{"formula": "Ba3InSn8", "sg": "P3m1", "xc": "r²SCAN", "shear modulus G [GPa]": 16.7, "Young's modulus of elasticity [GPa]": 40.5, "Poisson's ratio": 0.21, "density [g/cm3]": 6.41, "K [GPa]": 23.2, "universal anisotropy": 0.16}
{"formula": "Ru4Ti3V", "sg": "Pmmm, No. 47", "xc": "r²SCAN", "partial DOS of Ti 3d states at EF per eV and Ti atom": 0.20, "partial DOS of V 3d states at EF per eV and V atom": 1.04, "partial DOS of Ru 4d states at EF per eV and Ru atom": 0.19}